First-principles data

Se2SnTa [P6_3/mmc, hexagonal], (11-20)-oriented surface, 5.1 Å film by rev-vdW-DF2 (remark: doubtful: it includes the strain energy of another functional's geometry) → γ_surf 1.00 J m-2
La4Se3Sn [I4/mmm, tetragonal], (100)-oriented surface, 15.4 Å film by optPBE-vdW (remark: doubtful: it includes the strain energy of another functional's geometry) → γ_surf 0.64 J m-2
Ti2NbSn [Cmcm], (110) surface, 10.4 Å film by r2SCAN meta-GGA → γ_surf 1.60 J m-2
Sc2TiO5 [Cmcm], (001) surface, 20.0 Å film by HSE03 (remark: doubtful: it includes the strain energy of another functional's geometry) → γ_surf 1.16 J m-2
LaOPZn [P4/nmm, tetragonal], (100)-oriented surface, 6.0 Å film by BEEF-vdW (remark: doubtful: it includes the strain energy of another functional's geometry) → γ_surf 0.97 J m-2
Ge2LaMn6Sn4 [P6/mmm, hexagonal], (10-11)-oriented surface, 4.1 Å film by r2SCAN meta-GGA (remark: doubtful) → γ_surf 0.95 J m-2
Al2Ga3Y [P-3m1, trigonal], (11-20)-oriented surface, 9.0 Å film by r2SCAN meta-GGA → γ_surf 1.03 J m-2
AsTi2 [I4/mmm, tetragonal], (001)-oriented surface, 14.1 Å film by r2SCAN meta-GGA → γ_surf 1.68 J m-2
rock-salt SSr [Fm-3m, cubic], (001)-oriented surface, 12.0 Å film by DFT (PBEsol) → γ_surf 0.44 J m-2
CoCuPt2 [P4/mmm, tetragonal], (110)-oriented surface, 7.6 Å film by DFT-LDA (remark: doubtful: it includes the strain energy of another functional's geometry) → γ_surf 2.62 J m-2
CuRh2W [I4/mmm, tetragonal], (100)-oriented surface, 9.6 Å film by PET-OMAD-S (machine-learned potential) → γ_surf 2.66 J m-2
As4Si2Sr3 [C2/c, monoclinic], (001)-oriented surface, 12.4 Å film by HSE06 hybrid DFT (remark: doubtful: it includes the strain energy of another functional's geometry) → γ_surf 0.44 J m-2
TaNbGe [Pnma], (001) surface, 8.4 Å film by r2SCAN+SOC → γ_surf 2.35 J m-2
AuCu2Sn3 [P-3m1], (10-10) surface, 7.3 Å film by r2SCAN meta-GGA → γ_surf 0.81 J m-2
ordered Mg0.5Zn0.5O [P4/nmm, tetragonal], (100)-oriented surface, 9.0 Å film by DFT (PBEsol) → γ_surf 1.91 J m-2
CaTl3 [Pm-3m, cubic], (311)-oriented surface, 7.2 Å film by r2SCAN meta-GGA → γ_surf 0.54 J m-2
GdNi4As2 [P42/mnm], (100) surface, 3.6 Å film by HSE06 hybrid DFT (remark: doubtful: it includes the strain energy of another functional's geometry) → γ_surf 1.33 J m-2
MgPbSe3Sn [P3m1, trigonal], (11-20)-oriented surface, 4.1 Å film by SevenNet-0 (machine-learned potential) → γ_surf 0.12 J m-2
Cl6In2Zr [C2/m, monoclinic], (001)-oriented surface, 5.7 Å film by r2SCAN meta-GGA (remark: doubtful: it includes the strain energy of another functional's geometry) → γ_surf 0.04 J m-2
Ca2N3Nb [C2/c, monoclinic], (001)-oriented surface, 10.5 Å film by PET-OMat-S (machine-learned potential) → γ_surf 1.25 J m-2
AgGaS2 [Pmn2_1, orthorhombic], (100)-oriented surface, 5.8 Å film by PET-OMat-S (machine-learned potential) → γ_surf 0.20 J m-2
AsSc4Te4 [C2/m, monoclinic], (010)-oriented surface, 4.0 Å film by DFT (PBEsol) → γ_surf 0.72 J m-2
Ge2Sc [Cmcm, orthorhombic], (100)-oriented surface, 3.9 Å film by BEEF-vdW (remark: doubtful: it includes the strain energy of another functional's geometry) → γ_surf 1.29 J m-2
AuCaLaZn [F-43m, cubic], (110)-oriented surface, 5.2 Å film by r2SCAN meta-GGA → γ_surf 0.79 J m-2
Al2CFe2La2 [C2/m, monoclinic], (010)-oriented surface, 10.5 Å film by DFT-LDA (remark: doubtful: it includes the strain energy of another functional's geometry) → γ_surf 1.78 J m-2
CoCrRh2 [I4/mmm, tetragonal], (100)-oriented surface, 3.7 Å film by DFT (PBEsol) (remark: doubtful) → γ_surf 2.82 J m-2
IrMgSc2 [Fm-3m, cubic], (110)-oriented surface, 11.7 Å film by MACE-MPA-0 (machine-learned potential) → γ_surf 1.07 J m-2
HfMg3Sc4 [P4/mmm, tetragonal], (110)-oriented surface, 6.8 Å film by r2SCAN+SOC (remark: doubtful: it includes the strain energy of another functional's geometry) → γ_surf 1.23 J m-2
Co3VZr2 [P6_3/mmc, hexagonal], (10-10)-oriented surface, 8.7 Å film by SevenNet-l3i5 (machine-learned potential) → γ_surf 1.88 J m-2
Ag3Mg2Sc2 [R-3m, rhombohedral], (0001)-oriented surface, 14.2 Å film by r2SCAN+SOC → γ_surf 0.83 J m-2
Cs3Bi2Cl9 [P321], (0001) surface, 9.4 Å film by HSE06 hybrid DFT (remark: doubtful: it includes the strain energy of another functional's geometry) → γ_surf 0.04 J m-2
Al4IrRh [C2/m, monoclinic], (010)-oriented surface, 3.6 Å film by r2SCAN meta-GGA → γ_surf 1.89 J m-2